## rhombohedral Cd2S2Se3Zn3 (11-20) surface [R3m, rhombohedral], 8.0 Å thick layer
r2SCAN+D4 results
electron affinity (EA): 3.85 eV

## SrPd2Zn [C2/m], neutral Pd vacancy, 36-atom cell, from the pure elements
HSE06 results
remark: doubtful: it includes the strain energy of another functional's geometry
formation enthalpy: 2.08 eV